film of rhombohedral MoS₂(0001) on GaAs(111)A, lattice match 3 by r²SCAN+rVV10 with HSE06 band edges -> valence offset (film less substrate) -0.694 eV, conduction offset (film less substrate) -0.589 eV
Ta₂Se₃(10-1)/MoP(10-10) stack by r²SCAN+rVV10 -> work of separation 0.577 J/m², shortest distance across 2.51 Å, contact potential -0.857 eV
film of La₂O₂S(0001) on BaSnO₃(100) by r²SCAN+rVV10 with HSE06 band edges -> valence offset (film less substrate) 1.08 eV, conduction offset (film less substrate) 2.58 eV
TiN(001) on Ta-terminated TaN(10−12) (tungsten carbide type) by r²SCAN+rVV10 -> work of separation 2.43 J/m², work of adhesion (at most twice the metal's surface energy) 2.43 J/m², contact angle 68.8 degrees, spacing 2.16 Å
PtSi deposited on CdTe(110) by r²SCAN with HSE06 band edges (remark: this method failed a lab check: a barrier's change between two contacts on one III–V crystal; this method failed a lab check: a barrier's change between two nitrides or other such compounds on Si or Ge) -> electron barrier 0.204 eV, hole barrier 1.04 eV
tetragonal BaTiO₃(110)/MgAl₂O₄(110) stack by r²SCAN+rVV10 -> work of separation 2.70 J/m², shortest distance across 1.83 Å, interface dipole -0.572 eV
InSb(110)/P(010) stack by r²SCAN+rVV10 -> work of separation 0.274 J/m², shortest distance across 3.41 Å, interface dipole -0.230 eV
Ti4N (space group P2/m) by DFT (r2SCAN) -> theoretical band gap 0.0 eV